Computed values

[r²SCAN] Ba2ZnAsBi (P21/m): electron band mass = 0.24 m_e
[LDA] ordered Sn0.5Ge0.5Se (P21/c), 2D sheet, 1L nanosheet: electron band mass = 0.23 m_e
[r2SCAN+D3(BJ)] CdSrAsI (R-3m): electron band mass = 0.16 m_e
[r²SCAN] KPH (P1): electron band mass = 0.50 m_e
[LDA] CsRb3Ge2Cl6Br2 (Amm2) (remark: doubtful): electron band mass = 0.26 m_e
[PBEsol+D3(BJ)] CaMgSn2P4O16 (C2/m): electron band mass = 0.60 m_e
[r2SCAN+D3(BJ)-ATM+SOC] AuBa2P (Fm-3m): electron band mass = 0.17 m_e
[r2SCAN+D3(BJ)] GeHfO3 (R3m): electron band mass = 0.64 m_e
[GGA-PBEsol] MgZnGeO4 (Cm): electron band mass = 0.29 m_e
[WC] InScZn2K2Cl12 (C2) (remark: doubtful): electron band mass = 2.53 m_e
[r²SCAN] Cs2CdGeTe4 (I-42m): electron band mass = 0.44 m_e
[vdW-DF-C09] SrCaHgP2 (Cmc21): electron band mass = 0.13 m_e
[r²SCAN] Rb3CsBr4F4 (Amm2): electron band mass = 1.36 m_e
[r2SCAN+SOC] Pb2Cs2STe2 (C2/m): electron band mass = 1.11 m_e
[LDA] InSc3O6 (Cm): electron band mass = 0.64 m_e
[rVV10] GaIn3Se3S (Pm), 2D sheet, 1L nanosheet: electron band mass = 0.18 m_e
[GGA-PBEsol] AuNa2Rb3Sb2 (R-3m): electron band mass = 0.17 m_e
[HSE06+D3(BJ)] Mo2WS3Te3 (Cm) (remark: doubtful): electron band mass = 0.51 m_e
[HISS] AgHS (Aem2), 2D sheet, N = 2 layers: electron band mass = 0.43 m_e
[r2SCAN+D3(BJ)] C2N2H5Cl (Cmc21), sheet, 3 layers: electron band mass = 4.12 m_e
[TPSS] HfCs2Br5I (I4mm) (remark: doubtful): electron band mass = 1.50 m_e
[LDA+U] Sn2NiF6 (P-3), sheet, 2 layers: electron band mass = 1.73 m_e
[rMS-RPBEl] ordered In0.2Al0.8P (I-4) (remark: doubtful): electron band mass = 0.33 m_e
[r2SCAN+rVV10] ordered GaSe0.75S0.25 (C2/m), 2D sheet, N = 3 layers: electron band mass = 0.27 m_e
[GGA-PBEsol] Zn2Fr2Te3 (C2/m): electron band mass = 0.34 m_e
[EV93] Al4GaAs4Sb (C2): electron band mass = 0.18 m_e
[r2SCAN-L] CuLaO3 (Ama2): electron band mass = 2.46 m_e
[HSE] LiNaTe (P4/nmm) (remark: doubtful): electron band mass = 0.44 m_e
[GGA-PBEsol] Mg2SrF6 (P-31m): electron band mass = 0.53 m_e
[LDA] LaBrI2 (Cmcm): electron band mass = 2.48 m_e
[OFR2] ordered PtS1.5Se0.5 (C2/m) (remark: doubtful): electron band mass = 0.68 m_e
[BEEF-vdW] HfZr2S3Se3 (Cm) (remark: doubtful): electron band mass = 0.57 m_e